Computed values

| Compound | Case | Method | Remark | Activation energy relative to the separately adsorbed reactants [eV] |
|---|---|---|---|---|
| the reaction Rh(EtCp)(cod)* + O* → Rh(cyclo[C(CHCH3)CHCHCHCH])(cod)* + OH* on Rh(100) | cod: 1,5-cyclooctadiene | optB88-vdW//rev-vdW-DF2 | the same calculation in rev-vdW-DF2 missed its lab check; an adsorbed state has a lower form, perhaps behind a barrier | 0.84 |
| the reaction IrCp(CO)2* + H* → Ir(CO)2* + CpH* on Ir(100) | - | RPBE//rev-vdW-DF2 | an adsorbate's ring lies on the surface, and has nearly left its metal; the path may rise further; only an estimate, as no saddle converged | 1.12 |